First-principles data

Cd8S6SeTe (R3m, #160), uniaxially strained by +2% along [0001]; PET-OMAD-S (machine-learned potential); lowest optical phonon at the zone centre (negative if imaginary): 18.05 cm⁻¹
ScHBrI (P63mc); PET-MAD-S 1.6+D3(BJ) (machine-learned potential); lowest optical phonon at the zone centre (negative if imaginary): 21.14 cm⁻¹
Sn2Ni3Cu3 (Fmmm, #69), biaxially strained by +3% in the (100) plane; PBEsol; lowest optical phonon at the zone centre (negative if imaginary): 19.99 cm⁻¹
SnCuAuMg (F-43m, #216); PBEsol; lowest optical phonon at the zone centre (negative if imaginary): 68.34 cm⁻¹
Zr2Pt2GaSb (I-42d), +2.4% uniaxial strain along [110], other dimensions held; PBEsol; lowest optical phonon at the zone centre (negative if imaginary): 93.55 cm⁻¹
GaVTa (Imma, #74), +1% biaxial strain in (100), no Poisson relaxation; MACE-MPA-0 (machine-learned potential); lowest optical phonon at the zone centre (negative if imaginary): 76.27 cm⁻¹
Sr2GeO4 (P21/m), at 6 GPa; r2SCAN; lowest optical phonon at the zone centre (negative if imaginary): 36.58 cm⁻¹; mean electronic relative permittivity: 3.196; long-wavelength refractive index (mean over directions): 1.788
Rh2WMg (P4/mmm, #123); PBEsol; lowest optical phonon at the zone centre (negative if imaginary): 137.9 cm⁻¹